At the SevenNet-0 (machine-learned potential) level, W2Ru7Ni in P3m1 shows a frequency of the lowest Γ-point optical mode (negative values denote imaginary frequencies) of 21.64 cm^-1.
At the LDA level, tetragonal YLuBi2 in #123 (lattice parameters set to YUBi2 values) shows a frequency of the lowest Γ-point optical mode (negative values denote imaginary frequencies) of 45.53 cm^-1.
According to SevenNet-0 (machine-learned potential), orthorhombic LuMoFe in #74 has a frequency of the lowest Γ-point optical mode (negative values denote imaginary frequencies) of 64.62 cm^-1.
According to PBEsol, Cu4ZnAl in C2/m has a frequency of the lowest Γ-point optical mode (negative values denote imaginary frequencies) of 123.3 cm^-1.